Cd<sub>2</sub>Co<sub>3</sub>Ni<sub>3</sub>C<sub>2</sub> (P-4m2, no. 115)
functional: RPBE
ΔE<sub>f</sub>: 0.07 eV/atom

TiWSi<sub>4</sub> (Amm2, no. 38)
functional: PBE
remark: doubtful: it includes the strain energy of another functional's geometry
ΔE<sub>f</sub>: -0.21 eV/atom

CdGa<sub>2</sub>O<sub>4</sub> (cadmium gallate) (Cc, no. 9)
functional: SevenNet-l3i5 (machine-learned potential)
ΔE<sub>f</sub>: -1.56 eV/atom
experimental value: CdGa2O4 (Fd-3m): formation enthalpy -1355 kJ/mol, or -2.0064 eV/atom (298 K)

RuNi2Si6 (Immm)
functional: PBEsol
ΔE<sub>f</sub>: -0.46 eV/atom

V<sub>3</sub>PdCu<sub>3</sub>In (P4mm, no. 99)
functional: PBEsol
ΔE<sub>f</sub>: 0.03 eV/atom

Nb<sub>4</sub>SbAsP<sub>2</sub> (Pc, no. 7)
functional: PBE
remark: doubtful: it includes the strain energy of another functional's geometry
ΔE<sub>f</sub>: -0.67 eV/atom

Ni<sub>3</sub>Ag<sub>2</sub>Cu<sub>7</sub> (P-4m2, no. 115)
functional: AM05
remark: doubtful: it includes the strain energy of another functional's geometry
ΔE<sub>f</sub>: 0.09 eV/atom

Sc<sub>2</sub>InGaN<sub>4</sub> (Cmmm, no. 65)
functional: PET-OMat-S (machine-learned potential)
ΔE<sub>f</sub>: -0.86 eV/atom

WC-type niobium mononitride
functional: MACE-MPA-0 (machine-learned potential)
ΔE<sub>f</sub>: -1.09 eV/atom
experimental value: NbN (phase not stated): formation enthalpy -237.7 kJ/mol (298 K)

HfZrMoN<sub>3</sub> (P3m1, no. 156)
functional: PET-OMat-S (machine-learned potential)
ΔE<sub>f</sub>: -1.28 eV/atom

Pb<sub>3</sub>ZnSe<sub>4</sub> (R-3m, no. 166)
functional: LDA
remark: doubtful: it includes the strain energy of another functional's geometry
ΔE<sub>f</sub>: -0.43 eV/atom

HoAgTe<sub>2</sub> (I4<sub>1</sub>/amd, no. 141)
functional: PBEsol
ΔE<sub>f</sub>: -0.82 eV/atom

TiZn (R-3m, no. 166)
functional: r2SCAN
remark: doubtful: it includes the strain energy of another functional's geometry
ΔE<sub>f</sub>: -0.03 eV/atom

Eu<sub>2</sub>PtNi<sub>4</sub>B<sub>3</sub> (P4/mbm, no. 127)
functional: PBE+U
ΔE<sub>f</sub>: -0.20 eV/atom

LaInSc2O6 (R32)
functional: PBE
remark: doubtful: it includes the strain energy of another functional's geometry
ΔE<sub>f</sub>: -3.07 eV/atom

RuMo<sub>3</sub>Si<sub>8</sub> (Cmmm, no. 65)
functional: PBEsol
ΔE<sub>f</sub>: -0.24 eV/atom